Crystal	Space group	System	Functional	Surface formation energy [J m⁻²]
(221) cubic FeSe₂ surface	-	spin-unpolarized	r²SCAN	1.17
(112) NaBr₂Cl surface	Pnma	-	r2SCAN+rVV10	0.18
(110) AgGe₂P₃ surface	Cmc2₁	-	r2SCAN+rVV10	0.69
(121) Tl₂Au₄S₃ surface	Pmmn	-	r²SCAN	0.35
(101̄0) MoSe₂ surface	P31m	-	r2SCAN+rVV10	0.63
(101) TlAuS surface	Cmcm	-	r²SCAN	0.22
(0001) ZnAl₁₀O₁₆ surface	R3m	-	r²SCAN	1.26
(101̄7) BaPt₂Au surface	R3̄m	-	GGA-PBEsol	0.96